Simulation summary

r2SCAN+U run on MnFeO3 in Cc finished: energy of the lowest non-altermagnetic order relative to the lowest altermagnetic order = 40.7 meV per magnetic atom
r2SCAN+rVV10 run on CsLiMn2As2 in P4/nmm finished: energy of the lowest non-altermagnetic order relative to the lowest altermagnetic order = 0.4 meV per magnetic atom, avg. altermagnetic splitting ΔE_avg = 0.070 eV, maximal altermagnetic spin-splitting energy = 0.23 eV
r2SCAN+U+rVV10 run on CsMoCl3 in Cmcm finished: energy of the lowest non-altermagnetic order relative to the lowest altermagnetic order = 0.4 meV per magnetic atom, avg. altermagnetic splitting ΔE_avg = 0.010 eV, maximal altermagnetic spin-splitting energy = 0.04 eV
r2SCAN+rVV10 run on BaMnSb2 in Imm2 finished: energy of the lowest non-altermagnetic order relative to the lowest altermagnetic order = 0.3 meV per magnetic atom, avg. altermagnetic splitting ΔE_avg = 0.007 eV, maximal altermagnetic spin-splitting energy = 0.12 eV
PBE+U run on Fe2O(PO4) in C2/c finished: energy of the lowest non-altermagnetic order relative to the lowest altermagnetic order = 77.2 meV per magnetic atom, avg. altermagnetic splitting ΔE_avg = 0.139 eV, maximal altermagnetic spin-splitting energy = 0.46 eV
r2SCAN+rVV10 run on RbLiMn2As2 in P4/nmm finished: energy of the lowest non-altermagnetic order relative to the lowest altermagnetic order = 0.4 meV per magnetic atom, avg. altermagnetic splitting ΔE_avg = 0.058 eV, maximal altermagnetic spin-splitting energy = 0.24 eV
r2SCAN+rVV10 run on RbLiMn2P2 in P4/nmm finished: energy of the lowest non-altermagnetic order relative to the lowest altermagnetic order = 0.6 meV per magnetic atom, avg. altermagnetic splitting ΔE_avg = 0.061 eV, maximal altermagnetic spin-splitting energy = 0.26 eV
PBE+U run on CoCrO(PO4) in C2/c finished: energy of the lowest non-altermagnetic order relative to the lowest altermagnetic order = 4.4 meV per magnetic atom, avg. altermagnetic splitting ΔE_avg = 0.101 eV, maximal altermagnetic spin-splitting energy = 0.50 eV